Computed values

- BaCa3Sn2Bi2 (Fmmm, No. 69): DFT (PBEsol) (remark: doubtful: the cell and its end members may not have kept one structure) ΔE_mix vs. P4/mmm Ca2SnBi and P4/mmm Ba2SnBi 43.28 meV/atom
- BaCaSnBi (Pmmm): PET-OMat-S (machine-learned potential) (remark: doubtful: the cell and its end members may not have kept one structure) ΔE_mix vs. P4/mmm Ca2SnBi and P4/mmm Ba2SnBi 43.61 meV/atom